When orthorhombic MnNa$_{2}$F$_{4}$ [Fmmm] is calculated with GGA-PBEsol, the largest spin moment on one atom is 4.364 μB. We ran TASK on trigonal CdCrO$_{6}$I [P$\bar{3}$1c] (spins alternating (0001) planes) and found that its largest spin moment on one atom is 3.012 μB.